Computed values

formula	space group	system	functional	result
TiMoN2	P3m1	-	DFT-PBEsol	density of states N(E) averaged over approximately E_F ± 0.2 eV 0.415 states/eV per atom; Fermi velocity averaged over the Fermi surface 2.492 10⁵ m/s
Co₃NiSi₈	R3̄m, no. 166	-3% uniaxial strain along [1-100]	PET-OMAD-S (machine-learned potential)	energy difference ΔE with respect to the unstrained lattice 8.025 meV/atom; σ_uniaxial (tensile > 0) -6.624 GPa